Computed values

- orthorhombic NiPt2Cu5 (space group Pmmm): r2SCAN-L DOS near EF (about ±0.2 eV) 0.686 states/eV per atom
- LiUFe4Sb4 (space group Cmmm): r2SCAN meta-GGA DOS near EF (about ±0.2 eV) 0.416 states/eV per atom, spin polarisation near the Fermi level 15.83 %, largest atomic spin magnetic moment 2.748 Bohr magnetons
- tetragonal NpPd2Si2 (space group I4/mmm), (110) biaxial strain, ε = +2.4%: PBEsol+SOC (remark: not the ground state) DOS near EF (about ±0.2 eV) 1.471 states/eV per atom, largest atomic spin magnetic moment 3.125 Bohr magnetons, magnitude of the largest atomic orbital magnetic moment 3.096 Bohr magnetons
- trigonal Sn3S5Te (space group P3m1), lattice fixed to that of Zr3S5Te: rev-vdW-DF2 DOS near EF (about ±0.2 eV) 0.262 states/eV per atom
- BaIrIn2 (space group Cmcm), at 1 GPa: WC DOS near EF (about ±0.2 eV) 0.507 states/eV per atom
- orthorhombic Cd5Cu (space group Cmmm), at 2 gigapascals: DFT (PBEsol) DOS near EF (about ±0.2 eV) 0.342 states/eV per atom
- cubic perovskite BaNbO3, (110) biaxial strain, ε = +2%: DFT-LDA DOS near EF (about ±0.2 eV) 0.260 states/eV per atom
- orthorhombic Co3Cu3Bi2 (space group Amm2): vdW-DF2 DOS near EF (about ±0.2 eV) 1.026 states/eV per atom, spin polarisation near the Fermi level -62.97 %, largest atomic spin magnetic moment 1.457 Bohr magnetons
- trigonal Au4In3Sb3 (space group P3m1): OFR2 DOS near EF (about ±0.2 eV) 0.369 states/eV per atom
- WMo3VC5 (space group Amm2): r2SCAN meta-GGA DOS near EF (about ±0.2 eV) 0.379 states/eV per atom
- tetragonal CaTiIrAl (space group P4/nmm), (110) biaxial strain, ε = -1.5%: HSE06 hybrid DFT (remark: doubtful: the average over energy may be far from the value at the Fermi level itself, and can even change the other way) DOS near EF (about ±0.2 eV) 0.080 states/eV per atom
- hexagonal InGeP (space group P6_3mc), (11-20) biaxial strain, ε = -1.5%: r2SCAN meta-GGA DOS near EF (about ±0.2 eV) 0.392 states/eV per atom
- rhombohedral V2O3: DFT (PBEsol) DOS near EF (about ±0.2 eV) 0.304 states/eV per atom, spin polarisation near the Fermi level 23.11 %, largest atomic spin magnetic moment 1.018 Bohr magnetons [lab value: ordered moment 1.2 μB (for V)]
- hexagonal PtNi7 (space group P-6m2): DFT (PBEsol) DOS near EF (about ±0.2 eV) 1.889 states/eV per atom, spin polarisation near the Fermi level -79.43 %, largest atomic spin magnetic moment 0.720 Bohr magnetons
- cubic TiPt4Cu (space group F-43m), lattice fixed to that of TiCo4Cu: DFT-LDA DOS near EF (about ±0.2 eV) 0.522 states/eV per atom
- tetragonal YCoIn5 (space group P4/mmm), uniaxial strain ∥ [001]: +1.6%: BLYP DOS near EF (about ±0.2 eV) 0.459 states/eV per atom, energy difference ΔE with respect to the unstrained lattice 1.222 meV atom⁻¹, uniaxial normal stress (compression negative) 0.975 GPa